Computed values

tetragonal IrAl8 (I4/mmm) was studied in PBEsol, where its V/N equals 15.3 Å³/atom. Within r2SCAN, rhombohedral Na2CuSnCl6 (R3) (at 0.5 GPa) is found to have a V/N of 23.4 Å³/atom. trigonal Ba2NiPtO6 (P3m1) was studied in PBEsol, where its V/N equals 14.1 Å³/atom. Al4ZrTi2O12 (R-3) (+1.5% uniaxial strain along [11-20]) was studied in rigid-ion Morse (force field), where its V/N equals 9.8 Å³/atom.